Compound & Symmetry & System & Theory & Result \\
\hline
Pt2ScZn & #139 & uniaxial strain ε = -2.25% along [100] & MACE-MPA-0 (machine-learned potential) & volume per atom 16.0 Å³ per atom \\
CaPd2Sn & P4/mmm & - & DFT-r2SCAN & heat of formation -0.66 eV per atom \\